{"compound": "Cs2SrICl3", "space_group": "Pnma", "method": "r²SCAN+rVV10", "net magnetic moment μ [μB per atom]": 0.00}
{"compound": "KTlMnO₄", "space_group": "P-3m1", "method": "r²SCAN", "volume per atom [Å3/atom]": 17.1}
{"compound": "MnCN₂", "space_group": "R-3m", "method": "r²SCAN", "mass per unit volume [g/cm³]": 3.46, "ΔE vs. competing phases [meV/atom]": 6, "E_coh [eV per atom]": 5.41}
{"compound": "Hf3Co4Sn", "space_group": "P4/mmm", "method": "r²SCAN", "net magnetic moment μ [μB per atom]": 0.50}
{"compound": "Hf₃Co₄Si₄", "space_group": "Immm", "method": "r²SCAN", "E_f [eV per atom]": -0.74}
{"compound": "Na₂BeSi₅O₁₂", "space_group": "C2", "method": "r²SCAN", "volume per atom [Å3/atom]": 9.8}
{"compound": "RbLaTe4", "space_group": "P4/nbm", "method": "r²SCAN+rVV10", "net magnetic moment μ [μB per atom]": 0.00}
{"compound": "BaPbTi₂O₆", "space_group": "Pmm2", "method": "r²SCAN", "net magnetic moment μ [μB per atom]": 0.00}